Calculated properties

We ran r2SCAN+rVV10 on Eu2NI in R-3m and found that its distance between the nearest europium and nitrogen atoms is 2.57 Å and its distance between the nearest europium and iodine atoms is 3.34 Å.
When K6GeBr8 in R-3 is calculated with r2SCAN+rVV10, the ΔH_f is -1.67 eV/atom.
We ran r²SCAN on Hf4MnN2 in Cmcm and found that its site-averaged Mn spin moment (incl. induced contributions) is 1.75 Bohr magnetons.
We ran r2SCAN+U on GeV2O6 in P-1 and found that its site-resolved magnetic moment (V) is 0.80 Bohr magnetons.
We ran r²SCAN on Co2Sn13 in P-1 and found that its Co-3d N(E_F) per eV per Co atom is 0.54, its Sn-5s N(E_F) per eV per Sn atom is 0.060 and its Sn-5p N(E_F) per eV per Sn atom is 0.25.
When Ag5Sb in C2/m is calculated with r²SCAN (remark: metallic, and in good metals electrons carry most of the heat), the bulk/shear modulus ratio is 5.17, the speed of sound (longitudinal) is 3.37 km s⁻¹, the shear wave velocity is 1.32 km s⁻¹, the mean sound speed is 1.50 km s⁻¹, the Debye temperature is 168 K and the minimum lattice contribution to the thermal conductivity is 0.47 W m⁻¹ K⁻¹.
We ran r²SCAN on Mg6Pd5Zn in Immm and found that its CIELAB lightness is 85, its a* value is 5, its CIE b* is 8 and its colour coordinate C* (CIELAB) is 10.
We ran r²SCAN on C14 Laves phase SmRu2 and found that its imaginary part of the interband dielectric function at 0.5 eV is 84, its imaginary part of the interband dielectric function at 0.75 eV is 71, its imaginary part of the interband dielectric function at 1 eV is 57, its imaginary part of the interband dielectric function at 1.25 eV is 46, its imaginary part of the interband dielectric function at 1.5 eV is 43 and its imaginary part of the interband dielectric function at 2 eV is 37.